DFT results

CaMgSi2P4 (#5) was studied in r²SCAN+rVV10, where its net moment equals 0.00 μB per atom.
Li2CuZn3 (#164) was studied in r2SCAN, where its net moment equals 0.00 μB per atom.